GeN₈Si₄Zr in Pm by DFT (PBE) (remark: doubtful: the cell and its end members may not have kept one structure) → mixing enthalpy with respect to Pm GeSi₂N₄ and Pm ZrSi₂N₄ 19.54 meV per atom